Task: estimate the DFT (r2SCAN) result for Y on Zr's site in amorphous ZrB2 (mean over sites) (remark: not checked against measurements; a learned potential made the glass; sites were chosen for an easy hop of the host's atom).
Answer: binding energy of the solute–V_Zr pair at neighbouring sites (positive = bound) 0.16 eV, ΔE‡ for the hop into a neighboring Zr vacancy 0.92 eV and vacancy-mechanism activation energy referenced to Zr self-diffusion, ΔE<sub>m</sub> − E<sub>b</sub> with E<sub>b</sub> positive for attraction -0.68 eV

Task: estimate the DFT (r2SCAN) result for Sn at an Zr site in a-ZrB<sub>2</sub> (avg. over sites) (remark: not checked against measurements; a learned potential made the glass; some hops differ from the host atom's; sites were chosen for an easy hop of the host's atom).
Answer: binding energy of the solute–V_Zr pair at neighbouring sites (positive = bound) 0.31 eV